| Formula | Space group | Method | Mean electron mass [m_e] |
|---|---|---|---|
| Hg1 Se6 Zn5 | Pm | LDA | 0.07 |